Computed values

Task: estimate the AM05 result for CsRbCdNiF6 [#216] (remark: not the ground state).
Answer: magnetic moment 0.20 Bohr magnetons per atom